First-principles data

| crystal | system | theory | remark | initial-state gallium 1s core-electron binding energy minus its mean value in the film without defects [eV] | Ga 1s binding energy shift in the initial-state approximation, relative to the same atom without the defect [eV] |
|---|---|---|---|---|---|
| InGaZnO4 (amorphous, quench rate = 3 K/ps) | Ga atom (neighbours O at 1.78, 1.81, 1.86 and 2.00 Å; nearest metal Ga at 2.76 Å; 3.74 Å from the defect) at an O vacancy (charge +2; the missing O was bonded to 2 In, 1 Ga and 1 Zn; nearest metals Zn at 2.0 Å, In at 2.4 Å, Ga at 2.6 Å, In at 2.8 Å and Zn at 3.2 Å) | r2SCAN meta-GGA | not checked against measurements; a learned potential made the glass; without the cell's charged background, about 0.2 eV higher per unit of positive charge; with the core hole its sign may differ | 0.37 | 0.61 |